Compound; Symmetry; System; Method; Remark; Result
TaN; P-6m2; La on Ta's site, rich limits set by the pure elements or spontaneous vacancies, ignoring other compounds; optB86b-vdW on r2SCAN geometries; "not checked against measurements; a structure wasn't relaxed in its final electronic state; may not be converged with the cell's size"; "La impurity formation energy in the Ta-rich limit, referenced to bulk La 4.55 eV; La impurity formation energy in the N-rich limit, referenced to bulk La 1.88 eV"
H_i in a-In-Ga-Mg-O (In:Ga:Mg = 1:1:1); -; independent structural model 5 with 154 atoms; r2SCAN + transition-state theory; "a learned potential made the glass; the activation energy is too high, to judge by measurements on In-Ga-Zn oxides"; "log10 D (cm²/s) at 100 °C, q = +1 -24.4; log10 D (cm²/s) at 200 °C, q = +1 -19.2; log10 D (cm²/s) at 300 °C, q = +1 -15.8; log10 D (cm²/s) at 400 °C, q = +1 -13.5"
bare Co(0001); -; "band of the C-C stretch of CH bonded to two C (mixed with the bend of CH bonded to two C; bend of CH bonded to two C and two Co; the 3rd highest in wavenumber of 4 such; one mode per cell) at the reacting site after the step aniline → NHPh* + H* (aniline dissociates at a bond to H), 0.8 nm² cell"; PBEsol; "not checked against measurements; the product may have lower forms"; out-of-plane IR intensity per cell 0.0 km/mol
wurtzite AlN co-doped with Mg (25% of cation sites) and V (12.5% of cation sites); -; 0 GPa, one Al30Mg12V6N48 quasirandom supercell, spatially uniform +P to −P switching through P6_3/mmc; PBEsol; not checked against measurements; "polarization switching barrier 59.7 meV per formula unit; energy difference between the reversed and initial states at fixed dopant positions -1.2 meV per formula unit; c-axis spontaneous polarization, half the polarization change on switching 126.5 μC/cm²"
step from cyclo[CCHCHCHCHCH]* and O* (initial state) to cyclo[CCCHCHCHCH]* and OH* (final state) on the Ir(100) facet; -; -; RPBE//rev-vdW-DF2; the barrier may be too low, as DFT didn't follow the whole path; activation energy relative to the separately adsorbed reactants 0.88 eV
hexagonal NbSi2; P6222; Os_{Si} center, Δμi ≤ 0 and vacancy E_f ≥ 0 as the only bounds on the rich limits, no limits from other compounds; RPBE on r2SCAN geometries; not checked against measurements; "Os impurity formation energy in the Nb-rich limit, referenced to bulk Os 1.38 eV; Os impurity formation energy in the Si-rich limit, referenced to bulk Os 2.17 eV"
N on O's site near the interface of amorphous HfO2 on amorphous InGaZn4O7; -; 4.0 Å into the amorphous InGaZn4O7 from interface 2, at a site bonded to 1 Ga + 2 Zn; HSE06; "one site in one model; a metastable level; the glass itself may hold the carrier; includes a wider rearrangement of the stack; not converged with the cell's size; this method missed its lab check; includes rebonding"; ΔQ between the relaxed geometries of charge states +4 and +3 25.0 amu^½ Å
F/Mo(100) at a coverage of 7.6 atoms/nm²; -; recoil ejection of MoF from the surface, kick along the outward normal to the group MoF as a whole with ligands that it shared with its neighbours, which has 8 Mo-Mo and 1 F-Mo bonds to the surface and whose Mo lies 1.60 Å below the highest atom, 0.79 nm² cell at 0 K; r2SCAN molecular dynamics; "this method missed its lab check on differences between elements' cohesive energies; the threshold for a recoil of one of its atoms alone could be quite different"; "energy threshold for recoil-induced ejection (E_thr) 7.41 eV; ratio of threshold recoil energy to frozen-atom removal energy 1.06"